First-principles data

Q: What does GGA-PBEsol give for a (110) slab of zirconium aluminum carbide (ZrAlC2) [P4/mmm] (11.4 Å thick layer)?
A: The work function is 4.14 eV.

Q: What does GGA-PBEsol give for a (11-20) slab of hafnium molybdenum nitride (HfMoN2) [P-6m2] (4.4 Å thick layer)?
A: The work function is 3.94 eV.

Task: estimate the RPBE result for a rhombohedral elemental bismuth(10-11) slab (15.1 Å thick layer).
Answer: work function 4.14 eV
In experiments on Bi (R-3m), the work function is 4.22 eV (relatively uncertain value, photoemission).

Q: What does PBE+D3(BJ) give for a two-dimensional structure of titanium tin selenide (TiSnSe4) [P2/m] (1 layer thick)?
A: The work function is 5.64 eV.